Calculated properties

Within r2SCAN+rVV10, a neutral Se vacancy (site 4 of 4) in Pt4SSe4Te3 (Cm) (24-atom cell, from the pure elements) is found to have a defect formation energy of 1.89 eV.
Within DFT-r2SCAN, a substitutional Cd impurity at the Ta site (CdTa) in L12 TaRh3 (Pm-3m) (1/8 substitution) is found to have a lattice constant a of 3.870 Å, a mean distance from the doped site to its 12 nearest neighbours of 2.783 Å and a change in volume per atom of 0.517 %.